formula	system	theory	remark	initial-state contribution to the O 1s binding energy shift from the average over O atoms in the defect-free film [eV]	O 1s BE shift (initial state only, same atom, defective minus pristine) [eV]
amorphous InGaZnO4 of low density (5.24 g/cm³)	O atom (bonded to 1 Ga and 2 Zn; 3.48 Å from the defect) at an O vacancy (charge +2; the missing O was bonded to 1 In and 3 Zn; nearest metals In at 2.2 Å, Zn at 2.3 Å, Zn at 2.4 Å, Zn at 2.5 Å and Ga at 3.6 Å)	r2SCAN	not checked against measurements; a learned potential made the glass; includes a lasting rearrangement of the glass; without the cell's charged background, about 0.2 eV higher per unit of positive charge; with the core hole its sign may differ	-0.12	-0.17